{"formula": "gas-phase reaction Ti(CH3)Cl3 + HI → TiCl3I + CH4", "xc": "transition-state theory with Eckart tunneling on ωB97M-V//ωB97X-D3(BJ)", "remark": "this method missed its lab check on rates", "log10 of the rate constant in cm³ molecule⁻¹ s⁻¹ (100 °C, high-pressure limit)": -24.2, "log10 of the rate constant in cm³ molecule⁻¹ s⁻¹ (200 °C, high-pressure limit)": -22.0, "log10 of the rate constant in cm³ molecule⁻¹ s⁻¹ (300 °C, high-pressure limit)": -20.5, "log10 of the rate constant in cm³ molecule⁻¹ s⁻¹ (400 °C, high-pressure limit)": -19.5}
{"formula": "gaseous Ir(hfac)(cod)", "case": "name: (1,5-cyclooctadiene)(hexafluoroacetylacetonato)iridium", "xc": "binary-encounter-Bethe (BEB) theory on G0W0 levels//ωB97X-D3(BJ)", "remark": "not checked against measurements", "total electron-impact ionization cross section at 8 eV [Å²]": 0.0696, "total electron-impact ionization cross section at 10 eV [Å²]": 0.981, "total electron-impact ionization cross section at 12 eV [Å²]": 2.85, "total electron-impact ionization cross section at 15 eV [Å²]": 6.78, "total electron-impact ionization cross section at 20 eV [Å²]": 15.3, "total electron-impact ionization cross section at 30 eV [Å²]": 29.4}
{"formula": "surface obtained by adding 7.6 Cl atoms per nm² to bare Mo(100)", "case": "recoil ejection of Cl from the surface, single recoil event of 4.761 eV, outermost Cl knocked outward at 0° to the surface normal, 2 Cl-Mo bonds to the substrate, 0.79 nm² supercell at 0 K", "xc": "r2SCAN molecular dynamics", "greatest force pulling the Cl back [eV/Å]": 2.36, "rise of the Cl at the greatest force [Å]": 0.60, "angle of its flight from the normal (as the Cl comes clear) [degrees]": 0, "kinetic energy of its lateral motion (as the Cl comes clear) [eV]": 0.00, "kinetic energy of the slab (as the Cl comes clear) [eV]": 0.12, "largest displacement in the slab (as the Cl comes clear) [Å]": 0.12}
{"formula": "an extra Ni atom in amorphous SiOₓ with x = 1.5", "case": "charge 0, mean over cells", "xc": "r2SCAN+rVV10 on r2SCAN geometries", "remark": "not checked against measurements; the glass is a bond-switching model", "barrier to migrate 10 Å from its lowest site [eV]": 1.82}
{"formula": "amorphous gallium zinc oxide with an atomic Ga:Zn ratio of 2:1", "case": "O atom (bonded to 2 Ga and 1 Zn; 3.57 Å from the defect) at an O vacancy holding two H (charge 0; as two H on metals; the missing O was bonded to 2 Ga and 2 Zn; nearest metals Zn at 1.7 Å, Ga at 2.0 Å, Ga at 2.2 Å, Zn at 2.4 Å and Zn at 3.5 Å)", "xc": "HSE06 on r2SCAN geometries", "remark": "such values missed their lab check; a learned potential made the glass", "quadrupole coupling C_Q of ¹⁷O [MHz]": 5.28}
{"formula": "amorphous gallium zinc oxide with an atomic Ga:Zn ratio of 1:5", "case": "O atom (bonded to 4 Zn; 3.20 Å from the defect) at an O vacancy (charge +2; the missing O was bonded to 1 Ga and 3 Zn; nearest metals Zn at 2.0 Å, Zn at 2.4 Å, Zn at 2.6 Å, Ga at 2.6 Å and Zn at 3.0 Å)", "xc": "r²SCAN", "remark": "such values missed their lab check; a learned potential made the glass", "quadrupole coupling C_Q of ¹⁷O [MHz]": 2.35, "field-gradient asymmetry η": 0.55}
{"formula": "atomic Br adsorbed on Sc/Si-terminated ScSi(010) (axes c < a < b)", "xc": "detailed balance with unit sticking on rev-vdW-DF2", "remark": "this method missed its lab check on binding energies", "log10 of the desorption rate constant in s⁻¹ (200 °C)": -32.2, "log10 of the desorption rate constant in s⁻¹ (300 °C)": -24.1, "log10 of the desorption rate constant in s⁻¹ (400 °C)": -18.5}
{"formula": "hydrolysis of the Ge–Se bond in the GeSe cluster model GeH2(OH)-SeGeH3 by H2O in aqueous solution", "case": "direct reaction in pure water with 3 more waters included explicitly, no intermediate adduct", "xc": "ωB97M-V/SMD//B3LYP-D4", "remark": "this method missed its lab check; the change with temperature is unreliable", "Gibbs energy barrier at 80 °C (largest rise from the reactants or any minimum reached first) [kJ/mol]": 84.0, "log10 of the Eyring rate per bond in s⁻¹ (80 °C, in pure water)": 0.4, "Gibbs energy barrier at 160 °C (largest rise from the reactants or any minimum reached first) [kJ/mol]": 98.4, "log10 of the Eyring rate per bond in s⁻¹ (160 °C, in pure water)": 1.1}
{"formula": "pristine copper (100) substrate", "case": "surface Cu atom (bonded to 8 Cu, and to F of the adsorbate; 0.1 Å above the adsorbate-free surface's top heavy atom; one of 2 alike) beside adsorbed atomic F, adsorbate coverage of 0.99 per nm²", "xc": "RPBE ΔSCF on r2SCAN+rVV10 geometries", "remark": "its lab check passed, but had no case like this", "core-level Cu 2p3/2 binding energy (from the Fermi level, calibrated to one measured line) [eV]": 932.17, "core-level Cu 2p3/2 binding-energy shift (relative to the substrate's own line) [eV]": -0.64}
{"formula": "monoclinic ZrO2", "sg": "P21/c", "case": "Ge on Zr's site next to La on Zr's site, charge 0, spin 1/2, about C1 symmetry, nucleus: La with 7 O at 2.24 to 2.52 Å, part of the defect, 4.46 Å from the atom with the most spin", "xc": "r2SCAN on HSE06 geometries", "remark": "a lower, rearranged state exists", "net spin on the atom (in its Voronoi cell) [electrons]": 0.010}
{"formula": "surface reaction H2O* + Cl* ⟶ HCl* + OH* on the Al/Ru-terminated RuAl(110) slab", "xc": "r2SCAN+rVV10//rev-vdW-DF2", "remark": "not checked against measurements; the slab's lower magnetic state isn't used", "reaction energy (each species adsorbed separately) [eV]": 0.84}
{"formula": "the reaction CF2O* → CF2* + O* on Pt(111)", "xc": "harmonic transition-state theory on optB88-vdW//rev-vdW-DF2", "remark": "the same calculation in rev-vdW-DF2 missed its lab check on barriers", "log10 of the forward rate constant in s⁻¹ (200 °C)": -4.3, "log10 of the forward rate constant in s⁻¹ (300 °C)": -1.7, "log10 of the forward rate constant in s⁻¹ (400 °C)": 0.2, "log10 of the backward rate constant in s⁻¹ (300 °C, per site at unit coverages)": 5.0, "log10 of the reaction probability per collision from the gas (300 °C)": -14.5}
{"formula": "amorphous In-Ga-Zn oxide (In:Ga:Zn = 2:1:3)", "case": "In atom (bonded to 4 O; to 5 O without the defect; 2.39 Å from the defect) at an O vacancy (charge +2; the missing O was bonded to 3 In and 1 Zn; nearest metals Zn at 2.1 Å, In at 2.2 Å, In at 2.4 Å, In at 2.6 Å and In at 3.5 Å)", "xc": "HSE06 on r2SCAN geometries", "remark": "such values missed their lab check, which had only other elements; a learned potential made the glass; includes a lasting rearrangement of the glass", "quadrupole coupling C_Q of ¹¹⁵In [MHz]": 226}
{"formula": "amorphous 3:2:1 indium-gallium-zinc oxide", "case": "O atom (bonded to 1 In and 2 Ga; 2.80 Å from the defect) at an O vacancy holding two H (charge +2; as one H on metal and a hydroxyl; the missing O was bonded to 3 In and 1 Ga; nearest metals In at 2.1 Å, In at 2.2 Å, Ga at 2.4 Å, In at 2.4 Å and Ga at 3.7 Å)", "xc": "HSE06 on r2SCAN geometries", "remark": "such values missed their lab check; a learned potential made the glass", "quadrupole coupling C_Q of ¹⁷O [MHz]": 4.29}
{"formula": "C_O in a-Al2O3 between ruthenium electrodes with (0001) surfaces", "case": "in amorphous Al2O3, 8.7 Å from the outermost electrode layer at interface 1, site with 3 Al nearest neighbours, areal density 10.5×10¹³ cm⁻²", "xc": "r²SCAN", "remark": "one site in one model; the defect moves or rebonds away from this site; includes another atom's leaving its site; includes a wider rearrangement of the stack; not checked against measurements", "formation energy at the electrode's Fermi level (against graphite and O2 molecules) [eV]": 7.40}
{"formula": "rhombohedral GaInO4Zn", "sg": "R3m", "case": "erbium at the gallium position, ordered model, charge q = 0, n_def = 1×10²⁰ cm⁻³", "xc": "r2SCAN + T-matrix and Boltzmann transport", "remark": "this method missed its lab check; the real, disordered material conducts heat much less well", "lattice thermal conductivity at 300 K (along c) [W/(m K)]": 15.0}
{"formula": "amorphous indium gallium oxide with an atomic In:Ga ratio of 1:2", "case": "O atom (neighbours Ga at 1.84 Å (which has 4 O), In at 2.02 Å (4 O), In at 2.25 Å (4 O); 3.62 Å from the defect) at an O vacancy holding one H (charge -1; as H on metal; the missing O was bonded to 1 In and 2 Ga; nearest metals Ga at 1.6 Å, In at 1.7 Å, Ga at 2.1 Å, Ga at 3.2 Å and Ga at 3.8 Å)", "xc": "LAK ΔSCF on r2SCAN geometries", "remark": "not checked against measurements; a learned potential made the glass; metals trap two of the electrons, and in HSE06 such forms are almost never as stable as charge +1; without the cell's charged background, about 0.2 eV higher per unit of positive charge", "core-level O 1s binding-energy shift (relative to its element's mean in the defect-free film) [eV]": -0.18}
{"formula": "CHOH* → HCO* + H* on Si-terminated ZrSi2(021) (c < a < b)", "xc": "optB88-vdW//rev-vdW-DF2", "remark": "the same calculation in rev-vdW-DF2 missed its lab check", "activation barrier from the adsorbed reactant [eV]": 0.49}
{"formula": "reaction Ti(CH3CH(CH3)O)3(CH3C(CH3)O)* → Ti(CH3CH(CH3)O)3* + CH3C(CH3)O* on Si/Ti-terminated Ti5Si3(0001)", "xc": "r2SCAN+rVV10//rev-vdW-DF2", "remark": "this method puts whole depositions too far uphill; run without spin, with rev-vdW-DF2's change with spin added; the program warned about an electronic state", "reaction energy (each species adsorbed separately) [eV]": -1.64}
{"formula": "Si dangling bond (backed by three C) with P in place of the Si near the interface of nitrided SiO2 on the polar faces of 4H-SiC", "case": "d = 0.7 Å into 4H-SiC, interface 1, 4H-SiC (0001) (Si face)/nitrided SiO2", "xc": "HSE", "remark": "one site in one model; not checked against measurements", "passivation reaction energy (negative if exothermic) exchanging atoms with black P and Si (Fermi level at mid-gap of 4H-SiC) [eV]": -0.26}
{"formula": "(0001)-oriented α-Al2O3 with a bare surface", "case": "band of the antisymmetric N-C stretch of CH3 bonded to N (one mode per cell) at the reacting site after the step SiMe3(NMe2) → SiMe3* + NMe2*, supercell cross-section 1.4 nm²", "xc": "rev-vdW-DF2", "remark": "such values missed their lab check in r2SCAN+rVV10; other bonds also changed, which the equation doesn't show; the product may have lower forms", "harmonic wavenumber [cm-1]": 1154}
{"formula": "Ga-on-As substitution close to the interface of a pseudomorphic In0.5Ga0.5As layer on InP(001)", "case": "distance into In0.5Ga0.5As from interface 1: 6.7 Å, first coordination shell of 2 Ga and 2 In", "xc": "TASK", "remark": "one site in one model; shallow levels aren't counted", "stable charge with the Fermi level at the VBM of In0.5Ga0.5As [e]": 0.00, "stable charge with the Fermi level at the CBM of In0.5Ga0.5As [e]": -2}
{"formula": "splitting of chemisorbed CH2NH2 into adsorbed CHNH2 and a hydrogen adatom on Al-terminated Ni2Al3(10-11)", "xc": "rev-vdW-DF2", "remark": "not checked against measurements", "reaction energy (each species adsorbed separately) [eV]": 0.39}
{"formula": "2H-MoS2", "sg": "P63/mmc", "case": "vacancy of Mo next to interstitial H, 2H polytype, at the measured lattice, charge -3, atom: S with 2 Mo at 2.35 to 2.36 Å, 2.5 Å from the defect", "xc": "r²SCAN", "Bader charge of S (ground state) [e]": -0.61, "change in the Bader charge of S (from the perfect crystal) [e]": 0.01}